Cu2MnSiTe4 in I-42m was studied in r²SCAN+rVV10, where its highest phonon frequency ω_max equals 356 1/cm, its maximum longitudinal phonon frequency at the Gamma point equals 356 1/cm, its ⟨ωph⟩ equals 148 1/cm, its Debye temperature from the mean phonon frequency equals 284 K, its maximum phonon gap equals 127 1/cm and its vibrational energy at 0 K equals 27.5 meV/atom.
antiperovskite SnSc₃C was studied in DFT-r2SCAN, where its highest phonon frequency ω_max equals 564 1/cm, its ⟨ωph⟩ equals 255 1/cm, its Debye temperature from the mean phonon frequency equals 490 K, its maximum phonon gap equals 119 1/cm, its vibrational energy at 0 K equals 47.5 meV/atom and its specific heat capacity at constant volume cV (T = 298 K) equals 0.405 kJ/(kg K).
triclinic Be₈Na₆O₁₁ in P1̄ was studied in DFT-r2SCAN, where its highest phonon frequency ω_max equals 1161 1/cm, its maximum longitudinal phonon frequency at the Gamma point equals 1161 1/cm, its ⟨ωph⟩ equals 476 1/cm, its Debye temperature from the mean phonon frequency equals 912 K, its maximum phonon gap equals 10 1/cm and its vibrational energy at 0 K equals 88.5 meV/atom.
AgAsSe2 in R-3m was studied in DFT-r2SCAN (remark: has imaginary modes; may be too low, without LO-TO splitting), where its highest phonon frequency ω_max equals 216 1/cm.
trigonal AlGaAg₂O₄ in P3̄m1 was studied in DFT-r2SCAN, where its highest phonon frequency ω_max equals 792 1/cm, its maximum longitudinal phonon frequency at the Gamma point equals 792 1/cm, its ⟨ωph⟩ equals 356 1/cm, its Debye temperature from the mean phonon frequency equals 683 K, its maximum phonon gap equals 0 1/cm and its vibrational energy at 0 K equals 66.2 meV/atom.
tetragonal Ba₄GeP in P4/mmm was studied in DFT-r2SCAN, where its highest phonon frequency ω_max equals 183 1/cm, its ⟨ωph⟩ equals 88 1/cm, its Debye temperature from the mean phonon frequency equals 169 K, its maximum phonon gap equals 29 1/cm, its vibrational energy at 0 K equals 16.3 meV/atom and its specific heat capacity at constant volume cV (T = 298 K) equals 0.225 kJ/(kg K).
Mg3Mn2O8 in Cmce was studied in r²SCAN+U, where its highest phonon frequency ω_max equals 909 1/cm, its maximum longitudinal phonon frequency at the Gamma point equals 902 1/cm, its ⟨ωph⟩ equals 406 1/cm, its Debye temperature from the mean phonon frequency equals 778 K, its maximum phonon gap equals 124 1/cm and its vibrational energy at 0 K equals 75.5 meV/atom.
Within r²SCAN+rVV10, In2GeS in I-42d is found to have a highest phonon frequency ω_max of 273 1/cm, a maximum longitudinal phonon frequency at the Gamma point of 273 1/cm, a ⟨ωph⟩ of 156 1/cm, a Debye temperature from the mean phonon frequency of 299 K, a maximum phonon gap of 32 1/cm and a vibrational energy at 0 K of 29.0 meV/atom.
orthorhombic KMgN₂H₃ in Pnma was studied in DFT-r2SCAN, where its highest phonon frequency ω_max equals 3522 1/cm, its ⟨ωph⟩ equals 841 1/cm, its Debye temperature from the mean phonon frequency equals 1613 K, its maximum phonon gap equals 1822 1/cm, its vibrational energy at 0 K equals 156.4 meV/atom and its specific heat capacity at constant volume cV (T = 298 K) equals 1.17 kJ/(kg K).
Within r²SCAN+U, orthorhombic Fe₂Ca₂O₇ in Imma (remark: may be too low, without LO-TO splitting) is found to have a highest phonon frequency ω_max of 659 1/cm.
monoclinic VP₂O₇ in P2₁ was studied in r²SCAN+U, where its highest phonon frequency ω_max equals 1261 1/cm, its maximum longitudinal phonon frequency at the Gamma point equals 1261 1/cm, its ⟨ωph⟩ equals 528 1/cm, its Debye temperature from the mean phonon frequency equals 1012 K, its maximum phonon gap equals 126 1/cm and its vibrational energy at 0 K equals 98.1 meV/atom.
Within r²SCAN+U, BaMgVF6 in P-31c is found to have a highest phonon frequency ω_max of 525 1/cm, a ⟨ωph⟩ of 260 1/cm, a Debye temperature from the mean phonon frequency of 498 K, a maximum phonon gap of 25 1/cm, a vibrational energy at 0 K of 48.3 meV/atom and a specific heat capacity at constant volume cV (T = 298 K) of 0.589 kJ/(kg K).
monoclinic indium(II) sulfide in C2/m was studied in r²SCAN+rVV10, where its highest phonon frequency ω_max equals 316 1/cm, its ⟨ωph⟩ equals 175 1/cm, its Debye temperature from the mean phonon frequency equals 335 K, its maximum phonon gap equals 23 1/cm, its vibrational energy at 0 K equals 32.5 meV/atom and its specific heat capacity at constant volume cV (T = 298 K) equals 0.316 kJ/(kg K).
Within r²SCAN+U, monoclinic RhNiCa₂O₆ in C2/m (remark: has imaginary modes; may be too low, without LO-TO splitting) is found to have a highest phonon frequency ω_max of 703 1/cm.
Within DFT-r2SCAN, MgZr3N in Pm-3m is found to have a highest phonon frequency ω_max of 517 1/cm, a ⟨ωph⟩ of 238 1/cm, a Debye temperature from the mean phonon frequency of 456 K, a maximum phonon gap of 212 1/cm, a vibrational energy at 0 K of 44.2 meV/atom and a specific heat capacity at constant volume cV (T = 298 K) of 0.350 kJ/(kg K).
orthorhombic ScCuNa₂F₇ in Pnma was studied in DFT-r2SCAN, where its highest phonon frequency ω_max equals 618 1/cm, its maximum longitudinal phonon frequency at the Gamma point equals 618 1/cm, its ⟨ωph⟩ equals 258 1/cm, its Debye temperature from the mean phonon frequency equals 494 K, its maximum phonon gap equals 0 1/cm and its vibrational energy at 0 K equals 47.9 meV/atom.